DFT results

crystal, symmetry, system, method, volume [Å³ per atom]
trigonal ordered In0.75Ga0.25N, P3m1, +1% isotropic strain within the (0001) plane, PET-OMat-S (machine-learned potential), 15.2
rhombohedral In3Ga2AsSb4, R3m, -1.6% isotropic strain within the (0001) plane, PBEsol, 30.3
cubic CdZn2Sn, F-43m, -, RPBE, 21.8
rhombohedral ordered Mg0.5Zn0.5O, R-3m, -1% isotropic strain within the (0001) plane, rigid-ion Morse (force field), 9.2
Al2PAs, P3m1, -, CHGNet 0.3.0 (machine-learned potential), 22.0
trigonal B2NP, P-3m1, -, r2SCAN, 7.7
Zn2SeTe, Pmn21, -, PBEsol+D3, 25.1
cubic BSb, Pm-3m, -, RPBE, 16.6
tetragonal B2NAs, P-4m2, -, r2SCAN, 9.6
rhombohedral Li4AgCuAs2, R3m, -, PET-OMat-S (machine-learned potential), 14.6
Si4C3Ge, Pm, +2% biaxial strain in the (001) plane, PET-MAD-S 1.6 (machine-learned potential), 12.9
monoclinic ordered NiSi0.125Ge0.875, Pm, +2.4% isotropic strain within the (001) plane, SevenNet-0 (machine-learned potential), 13.5